DFT results

Calculations on ScGeSbTe4 (space group Cmme) (-0.8% equibiaxial strain in (001)) with MACE-MPA-0 (machine-learned potential) yield a volume per atom of 30.3 Å^3/atom.
With GGA-PBE, we obtain for Pb2TiReO6 (space group Fm-3m) a volume per atom of 12.8 Å^3/atom.